First-principles data

## clean NiSi(010) (Pnma setting, b the shortest axis), surface Ni atom (bonded to 6 Si, and to Hf of the adsorbate; 1.4 Å below the adsorbate-free surface's top heavy atom; one of 2 alike) beside intact adsorbed HfI4, adsorbate coverage of 0.89 per nm²
RPBE ΔSCF on r2SCAN+rVV10 geometries results
remark: its lab check passed, but had no case like this; the thin slab distorts; the surface is metastable, as it has a lower form; partly dissociated, with a bond stretched by over 18%; at best metastable, as a reacted form is lower
core-level Ni 2p3/2 binding-energy shift (relative to the substrate's own line): -0.40 eV